First-principles data

DFT (r2SCAN) gives V₄SrCs₂O₁₂ (space group P4/mmm) a mean Cs Bader volume of 33.7 Å3, a mean Sr Bader volume of 17.0 Å3, a mean V Bader volume of 7.9 Å3 and a mean O Bader volume of 17.8 Å3.
r2SCAN+rVV10 predicts that MgSb2Te4 (space group C2/m) has a magnesium electric field gradient (V_zz) of 0.88 ×10²¹ V/m², a Mg quadrupolar asymmetry parameter η_Q of 0.14, a Mg NQCC (absolute value) of 4.23 MHz, a max. NQR freq. (Mg) of 1.26 MHz, an antimony electric field gradient (V_zz) of 3.07 ×10²¹ V/m² and a Sb quadrupolar asymmetry parameter η_Q of 0.60.
DFT (r2SCAN) gives NaAsTeO₅ (space group P1̄) a convex hull distance ΔE_hull of 0.0 meV atom⁻¹, a cohesive energy of the solid of 3.99 eV atom⁻¹, a crystallographic density D_x of 4.39 g/cc and a formation enthalpy with spin-orbit coupling of -1.434 eV atom⁻¹.
r2SCAN+rVV10 predicts that BiBa₄S₂ (space group Cmcm) has an average volume per atom of 38.9 Å3/atom.
r2SCAN shifted to the HSE06 gap predicts that Na₃Rb₂IO₆ (space group C2/m) has a refractive index in the long-wavelength limit of 1.69, an electronic contribution to the dielectric constant of 2.86, a refractive index at 589 nm of 1.72, a long-wavelength birefringence of 0.014, a Δn(589 nm) of 0.015 and an Abbe's number of 41.
r2SCAN+rVV10 gives Bi₂Sn₂Po₅ (space group P3̄m1) a Q_LSP (−ε′/ε″) at 633 nm of 0.75, a solar absorptance α_s (opaque) of 23 %, a visible light transmittance of a 10 nm film of 10 %, a hyperbolic bandwidth of 0.00 eV and an avg. Im ε_inter for λ from 800 to 2500 nm of 72.
r2SCAN+U predicts that Mn₄O₉P₂ (space group P2₁/c) has an electron occupation of the 3d subshell per manganese atom of 5.2, an occupied Mn 3d band center relative to the valence band maximum of -2.56 eV, an electron occupation of the 3p subshell per phosphorus atom of 1.0, an occupied P 3p band center relative to the valence band maximum of -6.77 eV, an electron occupation of the 2p subshell per oxygen atom of 5.1 and an occupied O 2p band center relative to the valence band maximum of -4.42 eV.
r2SCAN+rVV10 gives SnRaNa₂S₄ (space group I4̄2m) an electron occupation of the 5s subshell per tin atom of 1.1, an occupied Sn 5s band center relative to the valence band maximum of -7.69 eV, an electron occupation of the 5p subshell per tin atom of 2.0, an electron occupation of the 3p subshell per sulfur atom of 5.0 and an occupied S 3p band center relative to the valence band maximum of -1.24 eV.
DFT (r2SCAN) gives In₈PtY₂ (space group P4/mmm) an average volume per atom of 23.8 Å3/atom.
DFT (r2SCAN) predicts that CsCoIO6 (space group P312) has a computed direct gap E_g^dir of 0.93 eV and a computed band gap with SOC of 0.93 eV.
DFT (r2SCAN) predicts that Fe₁₂Zr₂P₇ (space group P6̄) has an electron occupation of the 4d subshell per zirconium atom of 3.2, an E_F-referenced center of mass of the occupied Zr 4d partial DOS of -2.97 eV, an electron occupation of the 3d subshell per iron atom of 6.9, an E_F-referenced center of mass of the occupied Fe 3d partial DOS of -2.25 eV, an electron occupation of the 3p subshell per phosphorus atom of 3.7 and an E_F-referenced center of mass of the occupied P 3p partial DOS of -5.37 eV.
DFT (r2SCAN) predicts that D024 HfPd3 (space group P63/mmc) has an elastic stiffness constant C11 of 330 GPa, an elastic stiffness constant C12 of 136 GPa, an elastic stiffness constant C13 of 124 GPa, an elastic stiffness constant C33 of 338 GPa and an elastic stiffness constant C44 of 76.8 GPa.
DFT (r2SCAN) predicts that InZn₂Hf₂ (space group Cmmm) has a hafnium electric field gradient (V_zz) of -20.5 ×10²¹ V/m², a Hf quadrupolar asymmetry parameter η_Q of 0.35, a Hf NQCC (absolute value) of 1669 MHz, a max. NQR freq. (Hf) of 353 MHz, a zinc electric field gradient (V_zz) of -2.77 ×10²¹ V/m² and a Zn quadrupolar asymmetry parameter η_Q of 0.91.
r2SCAN+rVV10 gives RuPbLi₂Cl₈ (space group P1̄) a formation energy of -1.35 eV atom⁻¹.
DFT (r2SCAN) predicts that AlCrTaC (space group P6₃mc) has an average volume per atom of 13.2 Å3/atom.
DFT (r2SCAN) gives 155Gd Mössbauer spectroscopy of CsCl-type CuGd a Gd isomer shift relative to the SmPd₃ source of 0.10 mm/s, a Gd quadrupole coupling constant of -1.10 mm/s, a gadolinium electric field gradient (V_zz) of -2.50 ×10²¹ V/m² and a Gd quadrupolar asymmetry parameter η_Q of 0.00.